DFT results

orthorhombic WLaO4(010) surface (No. 36); PET-MAD; ΔE_ads of undissociated H2 (relaxed and computed with an ML potential) -0.10 eV
orthorhombic AcBaSiO3N(101) surface (No. 62); PET-MAD; ΔE_ads of undissociated H2 (relaxed and computed with an ML potential) -0.30 eV